Within MACE-MPA-0 (machine-learned potential), BiRuO3 (space group R3m) is found to have an elastic constant C44 of 45.19 GPa, a Poisson's ratio (Hill average) of 0.338, a longitudinal speed of sound in a polycrystal of 4.445 km/s, a transverse speed of sound in a polycrystal of 2.200 km/s and an elastic Debye temperature of 308.9 K. Within DFT (PBE), rock-salt TaC (space group Fm-3m) is found to have an elastic constant C44 of 182.0 GPa. Experiment gives it a C44 of 153 GPa (B1, single crystal, ultrasonics). Within PET-OMat-S (machine-learned potential), ZrRuC (space group P-62m) is found to have an elastic constant C44 of 136.5 GPa. Within MACE-MPA-0 (machine-learned potential), PbZnTe2 (space group R-3m) is found to have an elastic constant C44 of 18.28 GPa. Within PET-OMAD-S (machine-learned potential), V2WNb2C5 (space group R-3m) is found to have an elastic constant C44 of 182.8 GPa, a Poisson's ratio (Hill average) of 0.283, a longitudinal speed of sound in a polycrystal of 7.517 km/s, a transverse speed of sound in a polycrystal of 4.136 km/s and an elastic Debye temperature of 637.7 K. Within MACE-MPA-0 (machine-learned potential), CaLu2CrO6 (space group R-3) is found to have an elastic constant C44 of 36.71 GPa, a Poisson's ratio (Hill average) of 0.299, a longitudinal speed of sound in a polycrystal of 5.163 km/s, a transverse speed of sound in a polycrystal of 2.765 km/s and an elastic Debye temperature of 393.1 K. Within PET-MAD-S 1.6 (machine-learned potential), NbMoN2 (space group P-6m2) is found to have an elastic constant C44 of 146.6 GPa, a Poisson's ratio (Hill average) of 0.282, a longitudinal speed of sound in a polycrystal of 7.151 km/s, a transverse speed of sound in a polycrystal of 3.939 km/s and an elastic Debye temperature of 599.4 K. Hf5Al2C3 (space group R-3m) was studied in PET-OMAD-S (machine-learned potential), where its elastic constant C44 equals 96.86 GPa. Within MACE-MPA-0 (machine-learned potential), CuGaS2 (space group P3m1) is found to have an elastic constant C44 of 19.33 GPa. Within MACE-MPA-0 (machine-learned potential), GdZnTl (space group P6_3/mmc) is found to have an elastic constant C44 of 41.12 GPa, a Poisson's ratio (Hill average) of 0.220, a longitudinal speed of sound in a polycrystal of 3.273 km/s, a transverse speed of sound in a polycrystal of 1.961 km/s and an elastic Debye temperature of 225.6 K. Within PET-OMat-S (machine-learned potential), Ni2AlFe (space group P4/mmm) is found to have an elastic constant C44 of 126.1 GPa, a Poisson's ratio (Hill average) of 0.303, a longitudinal speed of sound in a polycrystal of 6.080 km/s, a transverse speed of sound in a polycrystal of 3.234 km/s and an elastic Debye temperature of 474.0 K. Ti2MoAlC2 (space group P6_3mc) was studied in PET-OMat-S (machine-learned potential), where its elastic constant C44 equals 135.9 GPa, its Poisson's ratio (Hill average) equals 0.213, its longitudinal speed of sound in a polycrystal equals 8.029 km/s, its transverse speed of sound in a polycrystal equals 4.848 km/s and its elastic Debye temperature equals 688.0 K.